According to PBE+D3(BJ), GaNbS2Se2 in P2/m has a mean distance d_avg of the 6 nearest atoms from the Nb site of 2.504 Å.

At the PBEsol level, Li4YNbO6 in C2 shows a mean distance d_avg of the 6 nearest atoms from the Nb site of 1.997 Å.

According to rev-vdW-DF2, NbMo3Se2Te6 in Cm has a mean distance d_avg of the 6 nearest atoms from the Nb site of 2.738 Å.

According to PBE+D3(BJ), Nb2W3S5Se5 in Cm has a mean distance d_avg of the 6 nearest atoms from the Nb site of 2.500 Å.

At the PBE+D3(BJ) level, NbPtSe4 in P2/m shows a mean distance d_avg of the 6 nearest atoms from the Nb site of 2.600 Å.

At the PBE+D3(BJ) level, NbMo3S6Se2 in Pm shows a mean distance d_avg of the 6 nearest atoms from the Nb site of 2.480 Å.

At the PBEsol level, Sr4RhNbO8 in C2/m shows a mean distance d_avg of the 6 nearest atoms from the Nb site of 1.973 Å.

At the PBEsol level, HfNbO4 in P21/c shows a mean distance d_avg of the 6 nearest atoms from the Nb site of 2.037 Å.

According to PBE, ZrNb5N6 in C2/m has a mean distance d_avg of the 6 nearest atoms from the Nb site of 2.233 Å.

At the PBE level, HfZrNb2O8 in Cm shows a mean distance d_avg of the 6 nearest atoms from the Nb site of 2.061 Å.

According to PBE, Zr2NbSnTe8 in P2/m has a mean distance d_avg of the 6 nearest atoms from the Nb site of 2.820 Å.

At the PBEsol level, TiNb3O8 in P2/m shows a mean distance d_avg of the 6 nearest atoms from the Nb site of 2.037 Å.

According to PBE, WNb2SnS8 in C2/m has a mean distance d_avg of the 6 nearest atoms from the Nb site of 2.477 Å.

At the PBE+D3(BJ) level, Nb4SSe7 in Pm shows a mean distance d_avg of the 6 nearest atoms from the Nb site of 2.579 Å.

According to PBEsol, NbTi2VS8 in P2/m has a mean distance d_avg of the 6 nearest atoms from the Nb site of 2.427 Å.

According to PBE+D3(BJ), AgP2NbSe6 in C2 has a mean distance d_avg of the 6 nearest atoms from the Nb site of 2.612 Å.